Simulation summary

formula, space group, functional, result
AgBO2, Cc, r2SCAN shifted to the HSE06 gap, refractive index at 589 nm (at 22° from a) 1.78; refractive index at 589 nm (along b) 1.80; refractive index at 589 nm (at 31° from c) 1.89
Sc3RhPt2Ga3, P-62m, r2SCAN, resistivity times mean free path along worst axis 18.8 ×10⁻¹⁶ Ω m²
CaIr3Ge2, P6/mmm, r2SCAN, unscreened plasma energy of free electrons 6.01 eV; least unscreened plasma energy over polarisations 3.19 eV; lowest plasmon 18.42 eV; plasmonic quality −ε1/ε2 at 633 nm 0.28; sunlight absorbed by an opaque piece 36 %; daylight through a 10 nm film 30 %
C14H14MnN2O5S2, C2/c, r2SCAN+rVV10, other spins edge below the valence band top 1.55 eV; other spins edge above the conduction band bottom 0.10 eV